Simulation summary

DD-PBE0 on HSE06 geometries gives the complex formed by interstitial H and a substitutional Cl impurity at the O site in alpha-aluminum(III) oxide in R-3c (+1 charge state, S = 1/2, symmetry close to C1) (remark: this charge is never the stable one) a N↑ − N↓ summed over all Al atoms of 0.02 electrons, a N↑ − N↓ summed over all Cl atoms of 0.00 electrons, a N↑ − N↓ summed over all H atoms of 0.65 electrons and a N↑ − N↓ summed over all O atoms of 0.33 electrons. DD-PBE0 on HSE06 geometries predicts that a substitutional Ge impurity at the N site in w-aluminium nitride (+2 charge state, S = 3/2, near-C3v symmetry) has a N↑ − N↓ summed over all Al atoms of 0.66 electrons, a N↑ − N↓ summed over all Ge atoms of 1.41 electrons and a N↑ − N↓ summed over all N atoms of 0.93 electrons.